DFT results

[PBEsol on r2SCAN+rVV10 geometries] slab model of the orthorhombic Pca21 ZrO2 (111) surface (free-standing, 6 cation layers), P_s ∥ c, OH⁻-covered positive face and H⁺-covered negative face (1 each), 1 Sr on Zr and 1 V_O per 46 Å² cell, dopants in the middle layers (remark: not checked against measurements; the doped film is only metastable; sensitive to the arrangement of H; its sign can depend on which middle layer the dopants took): ΔE_vac(doped) − ΔE_vac(undoped) with ΔE_vac taken as positive minus negative polar face = 0.10 eV
[LDA on r2SCAN+rVV10 geometries] free-standing (-111) slab of monoclinic (P21/c) Hf0.5Zr0.5O2 with 6 cation layers, Hf and Zr in alternate planes, with 2 H2O taken up on each face, doped with 2 La for Hf and 1 O vacancy per 44 Å² cell, dopants in the middle layers (remark: not checked against measurements; sensitive to the arrangement of H; its sign can depend on which middle layer the dopants took): dopant-induced change in the vacuum energy difference across the slab (surface with higher E_vac before doping minus the opposite surface) = -0.29 eV
[r2SCAN on r2SCAN+rVV10 geometries] slab model of the orthorhombic Pca21 Hf0.5Zr0.5O2 (001) surface (free-standing, 6 cation layers), polar c axis, alternate Hf and Zr layers, 1 × 2 in-plane cell, OH⁻/H⁺ passivation (2 of each, OH⁻ on the positive face, H⁺ on the negative face), 2 Sm-for-Hf substitution and 1 O vacancy per 53 Å² cell, dopants in the outermost cation plane at the positive face (remark: not checked against measurements; includes a lasting rearrangement of the host; sensitive to the arrangement of H): ΔE_vac(doped) − ΔE_vac(undoped) with ΔE_vac taken as positive minus negative polar face = -0.27 eV
[LDA on r2SCAN+rVV10 geometries] freestanding HfO2 membrane with (101) faces and 6 cation layers, derived from the tetragonal P42/nmc polymorph, indexed on a 3.6 × 3.6 × 5.2 Å cell, with 2 H2O taken up on each face, doped with 2 Al for Hf and 1 O vacancy per 45 Å² cell, dopants in the outermost cation layer at the face with the lower vacuum level before doping (remark: not checked against measurements; includes the doped film's leaving its phase; sensitive to the arrangement of H): dopant-induced change in the vacuum energy difference across the slab (surface with higher E_vac before doping minus the opposite surface) = 1.69 eV
[PBEsol on r2SCAN+rVV10 geometries] slab model of the orthorhombic Pca21 HfO2 (111) surface (free-standing, 6 cation layers), P ∥ c, 1 × (OH⁻ at +P, H⁺ at −P), 2 Gd_Hf + 1 V_O per 45 Å² cell, dopants in the +P surface cation layer (remark: not checked against measurements; includes a lasting rearrangement of the host; sensitive to the arrangement of H): ΔE_vac(doped) − ΔE_vac(undoped) with ΔE_vac taken as positive minus negative polar face = -0.90 eV
[r2SCAN+rVV10] a free-standing (001) film of 6 cation layers cut from polar orthorhombic (Pca21) ZrO2, polar axis c, 1×2 cell, with 2 × (OH⁻ added on the positive face and H⁺ added on the negative face), doped with 2 Nd for Zr and 1 O vacancy per 53 Å² cell, dopants in the middle layers (remark: not checked against measurements; includes a rearrangement of a face; sensitive to the arrangement of H; its sign can depend on which middle layer the dopants took): ΔE_vac(doped) − ΔE_vac(undoped) with ΔE_vac taken as positive minus negative polar face = -1.43 eV
[r2SCAN+rVV10] a free-standing (111) film of 6 cation layers cut from polar orthorhombic (Pca21) ZrO2, polar axis c, 1×2 cell, with 2 × (OH⁻ added on the positive face and H⁺ added on the negative face), doped with 2 La for Zr and 1 O vacancy per 92 Å² cell, dopants in the middle layers (remark: not checked against measurements; sensitive to the arrangement of H; its sign can depend on which middle layer the dopants took): ΔE_vac(doped) − ΔE_vac(undoped) with ΔE_vac taken as positive minus negative polar face = -0.79 eV
[PBEsol on r2SCAN+rVV10 geometries] free-standing (-111) slab of monoclinic (P21/c) Hf0.5Zr0.5O2 with 6 cation layers, Hf and Zr in alternate planes, with 2 H2O taken up on each face, doped with 1 Ge for Hf per 44 Å² cell, dopants in the outermost cation layer at the face with the higher vacuum level before doping (remark: not checked against measurements; includes a lasting rearrangement of the host; sensitive to the arrangement of H): dopant-induced change in the vacuum energy difference across the slab (surface with higher E_vac before doping minus the opposite surface) = -0.45 eV
[r2SCAN+rVV10] a free-standing (001) film of 6 cation layers cut from polar orthorhombic (Pca21) Hf0.5Zr0.5O2, polar axis c, Hf and Zr in alternate planes, 1×2 cell, with 2 × (OH⁻ added on the positive face and H⁺ added on the negative face), doped with 2 Nd for Hf and 1 O vacancy per 53 Å² cell, dopants in the middle layers (remark: not checked against measurements; the doped film is only metastable; includes a rearrangement of a face; sensitive to the arrangement of H; its sign can depend on which middle layer the dopants took): ΔE_vac(doped) − ΔE_vac(undoped) with ΔE_vac taken as positive minus negative polar face = -1.16 eV
[PBEsol on r2SCAN+rVV10 geometries] slab model of the orthorhombic Pca21 Hf0.5Zr0.5O2 (111) surface (free-standing, 6 cation layers), polar axis c, Hf and Zr in alternate planes, with 1 × (OH⁻ added on the positive face and H⁺ added on the negative face), doped with 1 Sr for Hf and 1 O vacancy per 45 Å² cell, dopants in the outermost cation layer at the polarization's negative face (remark: not checked against measurements; includes a lasting rearrangement of the host; sensitive to the arrangement of H): ΔE_vac(doped) − ΔE_vac(undoped) with ΔE_vac taken as positive minus negative polar face = 0.76 eV
[r2SCAN+rVV10] a free-standing (001) film of 6 cation layers cut from polar orthorhombic (Pca21) ZrO2, polar axis c, 1×2 cell, with 2 × (OH⁻ added on the positive face and H⁺ added on the negative face), doped with 1 Sn for Zr per 53 Å² cell, dopants in the middle layers (remark: not checked against measurements; sensitive to the arrangement of H; its sign can depend on which middle layer the dopants took): ΔE_vac(doped) − ΔE_vac(undoped) with ΔE_vac taken as positive minus negative polar face = 0.13 eV
[LDA on r2SCAN+rVV10 geometries] a free-standing (-111) film of 6 cation layers cut from monoclinic (P21/c) Hf0.5Zr0.5O2, Hf and Zr in alternate planes, with 2 H2O taken up on each face, doped with 2 Gd for Hf and 1 O vacancy per 44 Å² cell, dopants in the second cation layer at the face with the higher vacuum level before doping (remark: not checked against measurements; sensitive to the arrangement of H): dopant-induced change in the vacuum energy difference across the slab (surface with higher E_vac before doping minus the opposite surface) = -0.44 eV
[LDA on r2SCAN+rVV10 geometries] free-standing (-111) slab of monoclinic (P21/c) ZrO2 with 6 cation layers, 2 H2O on each face, 2 Al_Zr + 1 V_O per 44 Å² cell, dopants in the surface cation layer (remark: not checked against measurements; includes a lasting rearrangement of the host; sensitive to the arrangement of H): change in vacuum-level offset upon doping (face nearer the dopants minus far face) = -0.71 eV
[r2SCAN+rVV10] freestanding Hf0.5Zr0.5O2 membrane with (101) faces and 6 cation layers, derived from the tetragonal P42/nmc polymorph, indexed on a 3.6 × 3.6 × 5.2 Å cell, Hf and Zr in alternate planes, with 2 H2O taken up on each face, doped with 1 Si for Hf per 45 Å² cell, dopants in the middle layers (remark: not checked against measurements; sensitive to the arrangement of H; its sign can depend on which middle layer the dopants took): dopant-induced change in the vacuum energy difference across the slab (surface with higher E_vac before doping minus the opposite surface) = -0.08 eV